Relaxed structures from a DFT study of an O vacancy near the interface of orthorhombic HfO2(100) on amorphous SiO2

They can include metastable forms and reference structures, such as a clean host or a free molecule. Learned potentials proposed many of the starting structures, and made any amorphous part.

A periodic cell (Hf100O347Si74), relaxed in HSE06:
521
Lattice="11.312 11.2991 0 -11.2096 11.2991 0 0 0 25.829" pbc="T T T"
O -1.614 7.968 -0.002
O -0.099 10.219 0.01
O -4.53 12.367 0.049
O -0.044 21.515 0.023
O -1.981 13.111 0.074
O 2.885 6.009 0.151
O -6.33 7.633 0.228
O 4.951 7.637 0.226
O 6.771 12.376 0.15
O 2.918 17.296 0.163
O 0.352 6.771 0.312
O -4.031 8.847 0.274
O 7.249 8.847 0.273
O 9.33 13.217 0.314
O 0.386 18.05 0.31
O -8.818 10.911 0.389
O 2.446 10.908 0.38
O -6.337 15.448 0.399
O 4.92 15.44 0.418
Hf 2.443 13.124 0.948
Hf -2.155 15.392 0.894
Hf 1.126 16.242 0.94
Hf -2.178 4.118 0.958
Hf 1.1 4.971 0.974
Hf -8.818 13.129 0.955
Hf -7.719 9.287 1.089
Hf 3.551 9.283 1.075
Hf -0.012 8.578 1.177
Hf -4.47 10.715 1.215
Hf 0.043 19.864 1.173
Hf 4.62 5.861 1.291
Hf 6.806 10.683 1.259
Hf -5.324 14.083 1.309
Hf 4.668 17.16 1.291
Hf -3.067 7.375 1.396
Hf -0.829 11.919 1.37
Hf 10.475 11.902 1.434
Hf 5.93 14.089 1.356
Hf -3.008 18.669 1.392
O -2.526 10.702 1.72
O 8.757 10.707 1.751
O -6.986 12.902 1.775
O 4.269 12.906 1.788
O -0.367 14.946 1.792
O -0.39 3.707 1.856
O -4.707 6.18 1.872
O 1.851 8.43 1.883
O -4.651 17.488 1.866
O 1.898 19.715 1.893
O 0.938 1.085 2.45
O 2.012 3.379 2.443
O 5.31 10.048 2.395
O -5.933 10.054 2.385
O 0.967 12.386 2.418
O -3.548 14.621 2.38
O 7.72 14.619 2.424
O 2.048 14.69 2.427
O -1.371 7.903 2.542
O -2.349 16.876 2.547
O -1.32 19.197 2.54
O -2.408 5.591 2.575
O 3.183 5.559 2.636
O -7.116 7.881 2.646
O 4.147 7.87 2.64
O -0.288 10.203 2.641
O -4.745 12.322 2.678
O 6.509 12.31 2.721
O 3.265 16.86 2.663
O -0.214 21.48 2.663
O 0.713 6.123 2.94
O 0.765 17.393 2.928
O -3.774 8.605 3.001
O 7.482 8.631 2.981
O -8.241 10.678 3.014
O 3.009 10.69 3.012
O -5.925 15.316 2.996
O 5.34 15.298 3.027
O -1.493 1.619 3.111
O -1.472 12.92 3.054
Hf 0.255 2.834 3.612
Hf -4.232 5.093 3.639
Hf 2.41 7.295 3.603
Hf -6.614 11.808 3.583
Hf 4.637 11.805 3.593
Hf 0.297 14.125 3.578
Hf -4.177 16.391 3.618
Hf 2.463 18.585 3.605
Hf -2.031 9.655 3.69
Hf 9.238 9.653 3.701
Hf 1.243 10.835 3.95
Hf 3.419 4.052 3.999
Hf -1 6.279 4.012
Hf -5.625 8.553 3.953
Hf 5.634 8.551 3.953
Hf -10 10.826 3.972
Hf -3.298 13.103 3.992
Hf 7.969 13.104 4.015
Hf 3.465 15.351 4.013
Hf -0.948 17.566 3.997
O -0.957 4.225 4.523
O -5.459 6.496 4.478
O 5.804 6.495 4.467
O 1.24 8.752 4.486
O -3.202 11.055 4.506
O 8.07 11.052 4.524
O -7.719 13.259 4.452
O 3.537 13.262 4.457
O -0.915 15.51 4.496
O 1.301 20.042 4.497
O 0.511 1.277 5.014
O -1.731 8.075 5.039
O -6.216 10.314 5.003
O 5.044 10.314 5.008
O 0.551 12.581 4.99
O -3.939 14.851 5.025
O -1.679 19.367 5.035
O 2.741 5.8 5.097
O 7.322 14.854 5.051
O 2.785 17.098 5.11
O 1.673 3.531 5.211
O -2.826 5.804 5.2
O -7.334 8.045 5.238
O 3.924 8.049 5.234
O -0.594 10.338 5.232
O 1.716 14.828 5.207
O -2.775 17.099 5.185
O -0.535 21.631 5.242
O -5.059 12.592 5.282
O 6.21 12.591 5.308
O 0.175 6.515 5.717
O -4.343 8.793 5.678
O 6.92 8.789 5.671
O -8.805 11.041 5.707
O 2.445 11.044 5.699
O -2.085 13.316 5.727
O 9.18 13.322 5.749
O -6.554 15.547 5.704
O 4.702 15.546 5.714
O 0.219 17.801 5.709
Hf 0.067 8.6 6.244
Hf 0.12 19.889 6.247
Hf -2.197 4.069 6.28
Hf 4.55 6.319 6.255
Hf -4.443 10.849 6.254
Hf 6.821 10.846 6.262
Hf -8.918 13.086 6.257
Hf 2.338 13.083 6.252
Hf -2.147 15.364 6.263
Hf 4.6 17.616 6.262
Hf 1.353 5.11 6.643
Hf -3.182 7.397 6.58
Hf -7.629 9.633 6.595
Hf 3.628 9.64 6.593
Hf -0.898 11.924 6.586
Hf 10.369 11.923 6.595
Hf -5.383 14.163 6.638
Hf 1.402 16.405 6.644
Hf -3.128 18.692 6.574
Hf 5.879 14.164 6.652
O -4.868 6.205 7.106
O 1.905 8.523 7.121
O -4.816 17.504 7.098
O 1.958 19.817 7.123
O -0.368 3.961 7.163
O -2.628 10.785 7.151
O 8.634 10.79 7.16
O -7.101 13.035 7.173
O 4.151 13.038 7.178
O -0.325 15.255 7.154
O 0.825 1.133 7.577
O -1.402 7.931 7.622
O -5.873 10.201 7.627
O 5.384 10.205 7.63
O 0.868 12.434 7.567
O -1.354 19.227 7.62
O 3.138 5.642 7.668
O -3.609 14.724 7.685
O 7.653 14.725 7.703
O 3.187 16.937 7.674
O -2.52 5.664 7.816
O -7.004 7.94 7.836
O 4.256 7.945 7.832
O -0.271 10.175 7.792
O -2.469 16.96 7.809
O -0.218 21.47 7.795
O 1.978 3.377 7.912
O -4.718 12.452 7.931
O 6.539 12.455 7.948
O 2.02 14.677 7.917
O 0.763 6.238 8.334
O -3.764 8.526 8.322
O 7.495 8.529 8.316
O 0.809 17.537 8.33
O -1.525 1.74 8.412
O -8.197 10.777 8.354
O 3.059 10.779 8.354
O -1.48 13.038 8.402
O -5.976 15.238 8.405
O 5.283 15.237 8.415
Hf 0.178 2.869 8.924
Hf -4.345 5.193 8.89
Hf 2.491 7.4 8.853
Hf -2.074 9.697 8.852
Hf 9.187 9.698 8.854
Hf -6.493 11.933 8.925
Hf 4.763 11.937 8.932
Hf 0.222 14.164 8.92
Hf -4.295 16.493 8.881
Hf 2.542 18.691 8.855
Hf -10.045 10.78 9.128
Hf 1.213 10.779 9.13
Hf -1.094 6.395 9.165
Hf -1.046 17.69 9.162
Hf 3.411 4.018 9.329
Hf -5.585 8.664 9.27
Hf 5.676 8.67 9.268
Hf -3.318 13.212 9.32
Hf 7.945 13.214 9.329
Hf 3.458 15.312 9.335
O 1.203 8.73 9.644
O 1.258 20.028 9.641
O -5.589 6.572 9.673
O 5.674 6.575 9.666
O -0.983 4.331 9.815
O -0.931 15.625 9.818
O -3.027 11.213 9.933
O 8.239 11.216 9.938
O -7.694 13.248 9.965
O 3.559 13.245 9.975
O 0.629 1.218 10.086
O 0.674 12.517 10.083
O 2.72 5.813 10.231
O -1.703 8.137 10.214
O -6.124 10.428 10.219
O 5.14 10.434 10.223
O 2.763 17.105 10.234
O -1.65 19.432 10.208
O -0.6 10.339 10.331
O -0.546 21.637 10.329
O -2.883 5.949 10.374
O -3.94 14.998 10.378
O 7.323 15 10.39
O -2.834 17.246 10.37
O -7.396 8.161 10.505
O 3.866 8.168 10.506
O 1.603 3.528 10.609
O -5.057 12.748 10.582
O 6.207 12.752 10.596
O 1.648 14.819 10.623
O -4.295 8.917 10.941
O 6.971 8.923 10.937
O -0.002 6.543 11.001
O -6.577 15.59 11.03
O 4.682 15.588 11.033
O 0.047 17.835 10.999
O -2.152 2.202 11.129
O -9 10.816 11.093
O 2.248 10.815 11.098
O -2.11 13.496 11.124
Hf 4.441 6.383 11.411
Hf 0.115 8.636 11.42
Hf 4.485 17.673 11.415
Hf 0.171 19.93 11.411
Hf -2.253 4.259 11.472
Hf -9.044 12.848 11.489
Hf 2.2 12.847 11.499
Hf -2.21 15.556 11.471
Hf -4.56 10.925 11.631
Hf 6.702 10.928 11.64
Hf -1.273 11.705 11.65
Hf 9.997 11.71 11.647
Hf 1.229 5.256 11.833
Hf -3.063 7.533 11.82
Hf 1.262 16.538 11.842
Hf -3.009 18.835 11.814
O -4.906 6.333 12.135
Hf -5.323 14.34 12.079
Hf 5.936 14.344 12.088
O -4.852 17.643 12.131
O 1.808 8.214 12.278
Hf -7.922 9.465 12.269
Hf 3.332 9.471 12.285
O 1.862 19.511 12.272
O -0.441 3.98 12.493
O -0.419 15.267 12.52
O 0.286 1.482 12.586
O -2.835 11.042 12.557
O 8.433 11.054 12.557
O 0.318 12.773 12.592
O 3.006 5.796 12.803
O 3.044 17.078 12.803
O -1.403 8.162 12.871
O -0.313 10.286 12.908
O -7.744 12.312 12.937
O 3.502 12.302 12.942
O -1.347 19.464 12.858
O -0.25 21.59 12.897
O -2.504 5.785 12.959
O -6.1 10.357 13.036
O 5.158 10.363 13.048
O -2.454 17.089 12.958
O -6.664 7.709 13.133
O 4.601 7.722 13.133
O -5.132 12.559 13.086
O 6.122 12.565 13.096
O -3.758 15.093 13.192
O 7.502 15.09 13.205
O 1.899 3.265 13.265
O 1.898 14.556 13.297
Si 0.285 2.867 13.395
Si 0.285 14.142 13.43
Si -5.183 7.197 13.545
Si 6.082 7.208 13.543
O -3.997 8.238 13.523
O 7.27 8.248 13.518
O -6.668 14.717 13.56
O 4.559 14.705 13.554
Si -6.428 11.808 13.745
O 0.807 5.832 13.755
Si 4.825 11.817 13.753
O 0.845 17.135 13.759
Si -0.958 9.262 14.004
Si -0.894 20.563 13.988
Si -3.462 5.141 14.122
O -8.535 9.847 14.14
Si -3.414 16.441 14.117
O 2.716 9.847 14.156
Si 2.284 6.113 14.295
Si 2.325 17.405 14.294
Si 3.176 3.502 14.372
Si 3.197 14.794 14.374
O -4.804 5.983 14.591
O -4.751 17.289 14.586
O -0.282 2.675 14.844
O 0.315 8.713 14.818
O 0.377 20.011 14.799
O -0.355 13.903 14.853
O -2.077 9.612 15.123
O 9.196 9.611 15.103
Si 1.951 20.209 15.14
O 2.904 4.885 15.152
O 2.542 7.428 15.17
Si 1.889 8.915 15.162
O 2.936 16.177 15.157
O 2.602 18.723 15.156
O -6.433 11.963 15.373
O 4.819 11.988 15.38
O -2.578 4.998 15.463
O 2.911 13.643 15.476
O -8.306 13.66 15.49
O -2.541 16.28 15.464
O -10.829 11.609 15.964
O 0.41 11.598 15.96
Si -0.24 1.774 16.182
Si -0.226 13.048 16.226
O -1.808 7.373 16.433
Si -7.055 13.121 16.356
Si 4.163 13.135 16.354
O -1.713 18.656 16.395
O -6.07 14.419 16.512
O 5.098 14.47 16.523
Si -2.067 8.965 16.626
O 9.526 12.879 16.604
Si -1.994 20.243 16.594
Si -1.884 5.788 16.707
O -9.427 9.522 16.656
O 1.821 9.535 16.679
Si -1.813 17.076 16.686
O -1.707 12.793 16.829
O -0.483 5.045 17.046
O -0.4 16.348 16.998
Si 0.581 10.468 17.132
Si 0.657 21.761 17.119
O 0.627 13.971 17.242
O 0.554 2.652 17.279
O 7.53 14.421 17.3
O 7.801 9.143 17.41
O -0.808 9.652 17.39
O -3.663 14.371 17.42
O -0.749 20.959 17.368
O -3.453 9.228 17.478
Si -5.143 14.893 17.749
Si 6.07 14.921 17.735
Si 8.718 13.504 17.849
O -7.465 12.681 17.872
O 3.748 12.694 17.864
Si -0.196 3.832 18.095
O -2.664 5.596 18.091
Si -2.472 13.517 18.059
Si -0.075 15.169 18.07
O -5.094 16.477 18.118
O 6.12 16.495 18.149
O -2.564 16.887 18.087
O -10.294 11.278 18.473
O 0.873 11.331 18.476
O -1.547 3.126 18.683
O 8.072 12.299 18.692
O -1.391 14.498 18.761
Si 7.113 8.906 18.884
Si -4.153 8.981 18.948
Si -3.945 5.855 18.997
O 5.601 14.081 19.029
Si -3.855 17.109 18.993
O -3.11 12.468 19.099
O -5.668 14.112 19.051
O 5.502 9.047 19.176
O -5.769 9.121 19.223
O 0.877 15.692 19.234
O 0.718 4.319 19.306
O -3.938 7.428 19.298
O 7.349 7.378 19.304
Si -6.927 13.161 19.346
Si 4.312 13.162 19.329
O 1.348 6.874 19.662
O 1.431 18.239 19.674
O 7.84 9.946 19.886
Si 0.427 22.245 19.938
O 0.636 9.341 19.994
O -3.462 10.008 19.998
Si 0.393 10.916 19.959
O 10.095 11.302 19.985
Si 8.515 11.404 19.954
O 4.781 11.856 20.13
O 0.604 20.666 20.083
O -1.147 11.199 20.198
O -6.411 11.894 20.182
Si 1.226 5.413 20.346
Si -2.714 11.417 20.259
Si 1.304 16.766 20.328
O -3.798 5.105 20.412
O 3.138 8.698 20.43
O -8.156 8.807 20.448
O -7.913 13.951 20.381
O 3.351 13.966 20.377
O -3.736 16.336 20.401
Si 1.601 8.206 20.545
Si -6.548 8.839 20.637
Si 4.743 8.773 20.604
Si 1.636 19.563 20.581
O 2.7 5.088 20.893
O 2.749 16.419 20.923
O 1.177 11.723 21.095
O -10.167 11.76 21.114
O 5.168 15.612 21.223
O 5.248 7.421 21.341
O -6.069 7.463 21.349
O 8.102 12.185 21.28
O -6.074 15.559 21.279
Si 3.597 3.88 21.433
Si 3.646 15.197 21.424
O 0.241 5.498 21.633
O 0.283 16.829 21.593
O 5.13 9.918 21.686
O -6.156 9.954 21.75
Si 4.793 11.485 21.708
O -3.026 12.04 21.725
Si -4.566 15.874 21.706
Si 6.663 15.922 21.689
Si -6.465 11.527 21.762
O 1.064 7.934 22.054
O 1.143 19.238 22.092
O 7.35 14.579 22.241
O -3.848 14.541 22.273
O 3.386 11.73 22.404
O -7.909 11.792 22.374
Si 7.345 12.985 22.416
Si 1.81 11.945 22.545
Si -9.488 11.976 22.546
O 5.851 12.392 22.519
O -5.41 12.399 22.624
Si -3.897 12.983 22.709
O -4.761 5.772 22.826
Si 0.475 6.608 22.796
O -4.664 17.045 22.826
Si 0.522 17.905 22.79
Si -5.796 7.018 22.883
Si 5.508 6.993 22.882
O 3.351 3.673 23.024
O 3.431 14.967 23.017
O 1.473 13.416 23.128
O 1.383 2.139 23.151
O 4.124 6.668 23.634
O -9.993 10.885 23.645
O 1.267 10.868 23.637
O -0.845 18.034 23.636
O 4.14 17.984 23.642
O -0.884 6.735 23.653
O -5.081 8.206 23.741
O 6.204 8.195 23.74
O 1.645 6.222 23.82
O 8.173 12.717 23.783
O 1.671 17.494 23.833
Si 2.499 2.85 24.13
Si 2.576 14.137 24.117
Si 2.852 6.945 24.633
Si 2.87 18.238 24.647
O -7.907 13.037 24.956
O 3.374 13.034 24.958
Si -3.384 13.219 25.049
O 2.685 8.471 25.132
Si -1.103 6.424 25.246
Si -5.4 8.664 25.235
Si 5.881 8.667 25.231
Si -10.111 11.062 25.229
Si 1.153 11.057 25.22
Si -1.063 17.719 25.228
O 2.695 19.761 25.154
Si 7.966 13.225 25.271
O 1.869 3.571 25.497
O -0.614 4.785 25.52
O 1.921 14.859 25.472
O -0.58 16.072 25.479
O -6.08 10.085 25.604
O 5.209 10.091 25.611
O -3.81 14.708 25.583
O 7.468 14.72 25.625
O 0.642 12.523 25.73
O 0.583 1.223 25.755
O -2.651 5.882 25.8
O -2.611 17.177 25.78
O -1.563 19.261 25.819
